Computed values

Si24.2La13.6O49.2N13.1 glass
functional: HSE06 hybrid DFT
remark: a learned potential made the glass
calculated bandgap energy with band tails included: 4.53 eV